First-principles data

(001) baddeleyite TiO2 surface, 10.0 Å thick film by MACE-MPA-0+D3(BJ) (machine-learned potential) (remark: doubtful: the cells may differ in a second way, such as a distortion that only some of them made, so their differences needn't come from the stated change) → surface energy σ 0.97 J m⁻²; vs experimental value: TiO2 (rutile, P42/mnm): mean surface energy = 2.2 J/m² (anhydrous surface)
Ag2S (Cmcm), (010) surface, 6.9 Å film by PBE (remark: doubtful: it includes the strain energy of another functional's geometry) → surface energy σ 0.09 J m⁻²
(11-20) Br1 Cl1 Cs2 surface (R-3m), 7.5 Å thick film by LAK (remark: doubtful: it includes the strain energy of another functional's geometry) → surface energy σ 0.25 J m⁻²
scandium aluminum oxide ScAlO3 (C2/m), (001) slab, 11.5 Å thick film by PBE → surface energy σ 1.49 J m⁻²
CoCu4 intermetallic (C2/m), (100) slab, 7.3 Å thick film by WC (remark: doubtful: it includes the strain energy of another functional's geometry) → surface energy σ 2.39 J m⁻²
Mg2CdZn2Te5 (Imm2), (010) surface, 6.7 Å film by CHGNet 0.3.0 (machine-learned potential) → surface energy σ 0.14 J m⁻²
(110) L10 NiFe surface, 7.0 Å thick film by EAM (force field) → surface energy σ 1.70 J m⁻²
MnNiTe2 (R-3m), (11-20) surface, 5.7 Å film by SevenNet-l3i5 (machine-learned potential) → surface energy σ 0.62 J m⁻²
(110) zinc-blende AlN surface, 15.5 Å thick film by MEAM (force field) → surface energy σ 1.80 J m⁻²
(110) half-Heusler MgNiBi surface, 6.7 Å thick film by PBE → surface energy σ 0.82 J m⁻²
Pb2SSe (C2/m), (010) surface, 8.4 Å film by PBEsol (remark: doubtful: it includes the strain energy of another functional's geometry) → surface energy σ 0.45 J m⁻²
rock-salt TiN (Fm-3m), (001) surface, 10.6 Å film by PBEsol (remark: doubtful: it includes the strain energy of another functional's geometry) → surface energy σ 1.55 J m⁻²
barium iridium oxide Ba2IrO4 (I4/mmm), (001) slab, 19.6 Å thick film by LDA → surface energy σ 0.56 J m⁻²
gallium arsenide GaAs, (110) slab, 18.1 Å thick film by Tersoff (force field) → surface energy σ 0.92 J m⁻²; vs experimental value: surface energy = 0.87 J/m² ((110) face, fracture energy, fracture experiments)
tantalum niobium vanadium carbide TaNb3V2C6 (C2/m), (100) slab, 4.6 Å thick film by vdW-DF-C09 (remark: doubtful: it includes the strain energy of another functional's geometry) → surface energy σ 3.67 J m⁻²
Ta2W3Mo intermetallic (Cmm2), (010) slab, 9.1 Å thick film by optB88-vdW (remark: doubtful: it includes the strain energy of another functional's geometry) → surface energy σ 2.99 J m⁻²